DFT-PBE run on scandium gallium oxide ScGaO₃ (R32, no. 155) (remark: doubtful: it includes the strain energy of another functional's geometry) finished: energy of formation = -2.6 eV/atom
MS2 run on C₂SiTi (P3m1, no. 156) (remark: doubtful: it includes the strain energy of another functional's geometry) finished: energy of formation = -0.1 eV/atom
DFT (LDA) run on r-BN (R3m, no. 160) finished: energy of formation = -1.5 eV/atom; vs experimental value: formation enthalpy -247.6 kJ/mol (r-BN (rhombohedral), 298 K, derived from measured w-BN to r-BN transformation enthalpy, transformation enthalpy calorimetry)
revPBE run on Sn2SiGeO8 (P1) finished: energy of formation = -1.6 eV/atom
optB88-vdW run on LiC6 (P6/mmm) (remark: doubtful: it includes the strain energy of another functional's geometry) finished: energy of formation = -0.1 eV/atom
MACE-MPA-0 (machine-learned potential) run on GeMg₂N₄Sn (Pc, no. 7) finished: energy of formation = -0.5 eV/atom
DFT-r2SCAN run on barium calcium titanium oxide BaCa₃Ti₄O₁₂ (Im3̄m, no. 229) finished: energy of formation = -3.4 eV/atom
PET-OMAD-S (machine-learned potential) run on titanium niobium nitride Ti₅NbN₆ (C2/m, no. 12) finished: energy of formation = -1.8 eV/atom
DFT-PBEsol run on platinum palladium germanide PtPdGe₂ (P2₁/m, no. 11) finished: energy of formation = -0.5 eV/atom
PET-OMat-S+D3(BJ) (machine-learned potential) run on As₄S₃Se₃, nanosheet finished: energy of formation = 0.0 eV/atom
MACE-MPA-0 (machine-learned potential) run on Mg₂Na₄SSe₃ (Fmm2, no. 42) finished: energy of formation = -1.1 eV/atom
revTPSS run on BrCl₃Cs₂I₂Ti (Cm, no. 8) (remark: doubtful: it includes the strain energy of another functional's geometry) finished: energy of formation = -1.6 eV/atom
PBE+rVV10L run on indium gallium aluminum antimonide InGaAl₂Sb₄ (P4̄m2, no. 115) (remark: doubtful: it includes the strain energy of another functional's geometry) finished: energy of formation = -0.1 eV/atom
PET-MAD-S 1.6+D3(BJ) (machine-learned potential) run on tungsten sulfide WS₂ (P6₃/mmc, no. 194), nanosheet, 1 layer finished: energy of formation = -0.9 eV/atom
DFT-PBE run on lanthanum yttrium niobium oxide La₃Y₃Nb₂O₁₄ (C2, no. 5) (remark: doubtful: it includes the strain energy of another functional's geometry) finished: energy of formation = -3.3 eV/atom
DFT-PBE run on CdO₇Si₂Sn (C2, no. 5) (remark: doubtful: it includes the strain energy of another functional's geometry) finished: energy of formation = -2.1 eV/atom